Simulation summary

reduced-density amorphous InGaZnO4 (ρ = 5.53 g cm⁻³), O atom (bonded to 4 In; 2.97 Å from the defect) at an O vacancy holding two H (charge +2; as one H on metal and a hydroxyl; the missing O was bonded to 2 In and 2 Zn; nearest metals In at 1.9 Å, In at 2.1 Å, Zn at 2.4 Å, Zn at 3.1 Å and Ga at 3.6 Å) by LAK on r2SCAN geometries (remark: such values missed their lab check; a learned potential made the glass) → ¹⁷O C_Q 2.05 MHz